{"formula": "MgHg3ZnTe5", "sg": "R3m", "case": "+1.2% uniaxial strain along [11-20]", "xc": "DFT-r2SCAN", "lowest optical phonon frequency at Γ (imaginary shown as negative) [1/cm]": 16.54}
{"formula": "BaSrI3Cl", "sg": "R3m", "xc": "DFT-PBEsol", "remark": "doubtful: the cell and its end members may not have kept one structure", "mixing energy relative to BaSrCl4 and BaSrI4 in the R-3m structure [meV/atom]": 54.91}
{"formula": "tetragonal K2 O4 Rb1 Re1", "sg": "I-4, tetragonal", "case": "(001) biaxial strain, ε = +1.6%", "xc": "DFT-r2SCAN", "volume [Å3/atom]": 19.5}
{"formula": "BaYLiAg", "sg": "I4/mmm", "xc": "vdW-DF-cx", "formation enthalpy [eV atom⁻¹]": -0.08}
{"formula": "rhombohedral Ac1 H6 Rh1", "sg": "R-3m, rhombohedral", "case": "(0001) biaxial strain, ε = -2%", "xc": "r2SCAN+D3(BJ)-ATM+SOC", "volume [Å3/atom]": 9.7}
{"formula": "B1 cadmium monosulfide", "xc": "DFT (LDA)", "Γ-point frequency of the computational cell's topmost phonon branch [1/cm]": 256.4}
{"formula": "rhombohedral Br6 Ga1 Lu1 Rb2", "sg": "R-3, rhombohedral", "xc": "DFT-HSE06", "calculated bandgap [eV]": 4.36}
{"formula": "rhombohedral Pd1 Pt1", "sg": "R-3m, rhombohedral", "xc": "PBEsol+SOC", "calculated bandgap [eV]": 0.00}
{"formula": "rhombohedral Cr1 Hf2 Mn3", "sg": "R-3m, rhombohedral", "xc": "DFT-PBEsol", "lowest optical phonon frequency at Γ (imaginary shown as negative) [1/cm]": 144.8}
{"formula": "NbTiCN", "sg": "P-6m2", "case": "on the lattice of NbMoCN", "xc": "WC", "electronic DOS in a window of about ±0.2 eV centered on the Fermi energy [states/eV per atom]": 0.408}
{"formula": "BaLa2TiO6", "sg": "C2/m", "xc": "MACE-MPA-0+D3(BJ) (machine-learned potential)", "volume [Å3/atom]": 15.6}
{"formula": "orthorhombic Li2 S3 Si1", "sg": "Cmc21, orthorhombic", "case": "at a pressure of 4 GPa", "xc": "DFT-r2SCAN", "remark": "without LO-TO splitting", "highest Γ-point phonon frequency [1/cm]": 616}